Computed values

Formula & Space group & Functional & Result & observed \\
\hline
LaCuOI2 & P4/nmm & hybrid DFT (HSE06) & calculated Eg (direct) 3.26 eV & - \\
orthorhombic As2S3 (arsenic trisulfide) & No. 36 & r2SCAN+rVV10 & calculated Eg (direct) 1.85 eV & As2S3 (phase not stated): smallest direct gap 2.8 eV (single crystal, absorption) \\
rhombohedral Cu2LuSe2I & No. 160 & hybrid DFT (HSE06) & calculated Eg (direct) 1.99 eV; crystallographic density Dx 6.65 g/cm³; E_compound − E_competing phases 17 meV atom⁻¹ & - \\
rhombohedral Ir2Sn3Te3 & No. 148 & hybrid DFT (HSE06) & calculated Eg (direct) 0.63 eV; bandgap calculated with spin–orbit coupling (SOC) 0.65 eV & - \\
half-Heusler SnPtZr & - & hybrid DFT (HSE06) & calculated Eg (direct) 0.79 eV & - \\
trigonal PbI2 (lead iodide) & No. 164 & r2SCAN+rVV10 & calculated Eg (direct) 2.60 eV & PbI2 (hexagonal, P-3m1): band gap 2.3 eV (300 K, direct) \\
monoclinic In2O6C4 & No. 12 & hybrid DFT (HSE06) & calculated Eg (direct) 3.41 eV & - \\
monoclinic Ti2Sr3Li4N6 & No. 12 & hybrid DFT (HSE06) & calculated Eg (direct) 2.80 eV & - \\
hexagonal H3OPbI3 & No. 173 & hybrid DFT (HSE06) & calculated Eg (direct) 4.04 eV & - \\
double perovskite LuBa2SbO6 & - & hybrid DFT (HSE06) & calculated Eg (direct) 5.50 eV; bandgap calculated with spin–orbit coupling (SOC) 5.50 eV; crystallographic density Dx 7.59 g/cm³; E_compound − E_competing phases -102 meV atom⁻¹ & - \\
orthorhombic thallium fluoride & No. 57 & hybrid DFT (HSE06) & calculated Eg (direct) 3.87 eV & - \\
hexagonal AlInBa2O5 & No. 194 & hybrid DFT (HSE06) & calculated Eg (direct) 3.43 eV & - \\